Calculated properties

According to GGA-PBEsol, tetragonal AgCd2BO4 in I-42m has an electronic DOS in a window of about ±0.2 eV centered on the Fermi energy of 0.116 states/eV per atom, a modulus of rigidity (Hill average) of 24.19 GPa, an isotropic Young's modulus in the Voigt–Reuss–Hill (VRH) scheme of 68.51 GPa, an elastic constant C11 of 170.8 GPa, an elastic constant C12 of 128.3 GPa and an elastic constant C13 of 122.1 GPa.